Calculated properties

SrZnGe2O6 (R-3)
functional: LDA
hole mass (harmonic mean over directions): 2.153 m_e

AuSnCo6In4 (P3m1)
functional: MACE-MPA-0 (machine-learned potential)
lowest optical phonon at the zone centre (negative if imaginary): 36.42 cm⁻¹

GePb5C2 (Pm)
functional: PBEsol
remark: doubtful: the k-mesh, or the interpolation on it, may be too coarse
density of states within about 0.2 eV of the Fermi level: 0.407 states/eV per atom

B2 IrAl (Pm-3m)
functional: HSE06
volume: 13.3 Å³ per atom